Calculated properties

| Compound | Space group | System | Method | Electronic permittivity, as AMSET was given it |
|---|---|---|---|---|
| BiRhSe | Pbca | temperature: 600, bands: hse06, carriers: electrons, doping: 19 | perturbation theory (r2SCAN) | 27.2 |